Si3N4 (amorphous, with F and NH, rearranged), one impact of a neutral 25 eV Br atom, incident along the normal, on a line that passes 1.77 Å from H 0.7 Å above the top and 1.30 Å from N at the top, slab at 0 K, depths below the host's highest atom, negative above it by r2SCAN molecular dynamics (remark: one trajectory, not a mean; a learned potential made the glass) -> depth of the impinging particle after 47.3 fs of simulation time -0.06 Å, depth of the impinging particle after 67.6 fs of simulation time 0.43 Å, depth of the impinging particle after 148 fs of simulation time 0.76 Å, depth of the impinging particle after 269.7 fs of simulation time -0.73 Å, depth of the impinging particle after 390.7 fs of simulation time -2.04 Å, depth of the impinging particle after 470.8 fs of simulation time -2.75 Å
bcc W Σ9 (114)[1-10] symmetric tilt grain boundary, F diffusion by GGA-PBEsol (remark: the same calculation in r2SCAN missed its lab check) -> E_seg relative to the most stable bulk W site (negative = bound) -3.26 eV